crystal & system & theory & remark & Hf Bader charge [e] & net Bader charge of all ligands [e] & Hf atom outward displacement [Å] & length of the shortest bond between Hf and a surface atom [Å] & number of remaining Hf–surface bonds \\
\hline
a-HfO$_2$ with an areal fluorine density of 6.7×10¹⁴ cm⁻² & top Hf atom (originally bonded to 5 F and 1 O) carrying 4 Cl (the surface has 4 F fewer), in-plane supercell area: 1.19 nm2 & r2SCAN+rVV10 & a state may be metastable; one patch of a glass that a learned potential made; the surface is metastable, as it has a lower form & 2.65 & -2.67 & 0.31 & 1.98 & 3 \\